Computed values

Calculations on a Ta atom (bonded to 5 Cl, and to F of the surface) of intact adsorbed TaCl5 on amorphous HfO2 with 6.7 F atoms/nm² (coverage 0.84 per nm²) with r2SCAN ΔSCF on r2SCAN+rVV10 geometries (remark: not checked against measurements; one small patch, and a learned potential made the glass; the surface is metastable, as it has a lower form; less sure for a transition metal in a compound) yield an initial-state part of the Ta 4f7/2 shift (relative to Ta bonded to 5 Cl in gaseous TaCl5) of 0.98 eV.